First-principles data

PBEsol+DMFT gives orthorhombic intermetallic Fe₂PtPdNi₄ [Pmm2] a calculated band gap of 0.00 eV. SG4 predicts that tetragonal Sc₅PSe₄ [I4/m] (at 4 GPa) has a volume of 18.6 Å³/atom.